Calculations on Ge2As2Se (space group Cmc2_1, No. 36) (temperature: 600, bands: hse06, carriers: electrons, doping: 19) with AMSET without the carriers' screening of phonons (r2SCAN's bands fitted to HSE06's, with spin-orbit coupling) yield an electron mobility at 600 K (AMSET) of 121 cm² V⁻¹ s⁻¹, a μe (AMSET, 600 K, second-best axis) of 78 cm² V⁻¹ s⁻¹, a ratio of POP to total scattering rate for electrons in the pristine crystal at T = 600 K of 90 %, an electron POP scattering rate at 600 K (undoped crystal) of 35.5 per ps, an electron mobility at n = 10¹⁹ cm⁻³ and 600 K (AMSET) of 90 cm² V⁻¹ s⁻¹ and an n-type electrical conductivity from AMSET at a carrier density of 10¹⁹ cm⁻³ and T = 600 K of 144 S/cm.

With AMSET without the carriers' screening of phonons (r2SCAN's bands fitted to HSE06's, with spin-orbit coupling), we obtain for orthorhombic dicalcium stannide (temperature: 600, bands: hse06, carriers: electrons, doping: 19) an electron mobility at 600 K (AMSET) of 52 cm² V⁻¹ s⁻¹, a μe (AMSET, 600 K, second-best axis) of 45 cm² V⁻¹ s⁻¹, a ratio of POP to total scattering rate for electrons in the pristine crystal at T = 600 K of 93 %, an electron POP scattering rate at 600 K (undoped crystal) of 85.5 per ps, an electron mobility at n = 10¹⁹ cm⁻³ and 600 K (AMSET) of 48 cm² V⁻¹ s⁻¹ and an n-type electrical conductivity from AMSET at a carrier density of 10¹⁹ cm⁻³ and T = 600 K of 77 S/cm.

With AMSET without the carriers' screening of phonons (r2SCAN's bands fitted to HSE06's, with spin-orbit coupling), we obtain for Cd4Sb3As (space group P2_1, No. 4) (temperature: 600, bands: hse06, carriers: electrons, doping: 19) an electron mobility at 600 K (AMSET) of 217 cm² V⁻¹ s⁻¹, a μe (AMSET, 600 K, second-best axis) of 230 cm² V⁻¹ s⁻¹, a ratio of POP to total scattering rate for electrons in the pristine crystal at T = 600 K of 94 %, an electron POP scattering rate at 600 K (undoped crystal) of 37.8 per ps, an electron mobility at n = 10¹⁹ cm⁻³ and 600 K (AMSET) of 187 cm² V⁻¹ s⁻¹ and an n-type electrical conductivity from AMSET at a carrier density of 10¹⁹ cm⁻³ and T = 600 K of 301 S/cm.

With AMSET without the carriers' screening of phonons (r2SCAN's bands fitted to HSE06's, with spin-orbit coupling), we obtain for Tl4Si2Te5Se (space group P-1) an electron mobility at 600 K (AMSET) of 12 cm² V⁻¹ s⁻¹, an AMSET power factor at 600 K and optimal electron doping of 7.1 μW/(cm K²), an n-type Seebeck coefficient S (10¹⁹ cm⁻³, 600 K, AMSET) of -402 μV/K, a zT_max (n-type, 600 K, assumed κ_lat) of 0.37, a μe (AMSET, 600 K, second-best axis) of 9 cm² V⁻¹ s⁻¹ and an electron POP scattering rate at 600 K (undoped crystal) of 205.8 per ps.

Calculations on TlIn3S3 (space group Pnnm, No. 58) (temperature: 600, bands: hse06, carriers: electrons, doping: 19) with AMSET without the carriers' screening of phonons (r2SCAN's bands fitted to HSE06's, with spin-orbit coupling) yield an electron mobility at 600 K (AMSET) of 54 cm² V⁻¹ s⁻¹, a μe (AMSET, 600 K, second-best axis) of 55 cm² V⁻¹ s⁻¹, a ratio of POP to total scattering rate for electrons in the pristine crystal at T = 600 K of 98 %, an electron POP scattering rate at 600 K (undoped crystal) of 132.0 per ps, an electron mobility at n = 10¹⁹ cm⁻³ and 600 K (AMSET) of 50 cm² V⁻¹ s⁻¹ and an n-type electrical conductivity from AMSET at a carrier density of 10¹⁹ cm⁻³ and T = 600 K of 81 S/cm.

Calculations on LuAgMgTe3 (space group P6_3mc, No. 186) (temperature: 600, bands: hse06, carriers: electrons, doping: 19) with AMSET without the carriers' screening of phonons (r2SCAN's bands fitted to HSE06's, with spin-orbit coupling) yield an electron mobility at 600 K (AMSET) of 13 cm² V⁻¹ s⁻¹, a μe (AMSET, 600 K, second-best axis) of 20 cm² V⁻¹ s⁻¹, a ratio of POP to total scattering rate for electrons in the pristine crystal at T = 600 K of 97 %, an electron POP scattering rate at 600 K (undoped crystal) of 235.4 per ps, an electron mobility at n = 10¹⁹ cm⁻³ and 600 K (AMSET) of 12 cm² V⁻¹ s⁻¹ and an n-type electrical conductivity from AMSET at a carrier density of 10¹⁹ cm⁻³ and T = 600 K of 20 S/cm.

With AMSET without the carriers' screening of phonons (r2SCAN's bands fitted to HSE06's, with spin-orbit coupling), we obtain for Pb7Bi4Se13 (space group C2/m, No. 12) an electron mobility at 600 K (AMSET) of 73 cm² V⁻¹ s⁻¹, an n-type Seebeck coefficient S (10¹⁹ cm⁻³, 600 K, AMSET) of -177 μV/K, a μe (AMSET, 600 K, second-best axis) of 73 cm² V⁻¹ s⁻¹, an electron POP scattering rate at 600 K (undoped crystal) of 118.8 per ps, a ratio of POP to total scattering rate for electrons in the pristine crystal at T = 600 K of 93 % and an n-type electrical conductivity from AMSET at a carrier density of 10¹⁹ cm⁻³ and T = 600 K of 103 S/cm.

With AMSET without the carriers' screening of phonons (r2SCAN's bands fitted to HSE06's, with spin-orbit coupling), we obtain for tetragonal TlInSe2 (space group I4/mcm) (temperature: 600, bands: hse06, carriers: electrons, doping: 19) an electron mobility at 600 K (AMSET) of 13 cm² V⁻¹ s⁻¹, a μe (AMSET, 600 K, second-best axis) of 11 cm² V⁻¹ s⁻¹, a ratio of POP to total scattering rate for electrons in the pristine crystal at T = 600 K of 98 %, an electron POP scattering rate at 600 K (undoped crystal) of 303.6 per ps, an electron mobility at n = 10¹⁹ cm⁻³ and 600 K (AMSET) of 13 cm² V⁻¹ s⁻¹ and an n-type electrical conductivity from AMSET at a carrier density of 10¹⁹ cm⁻³ and T = 600 K of 20 S/cm.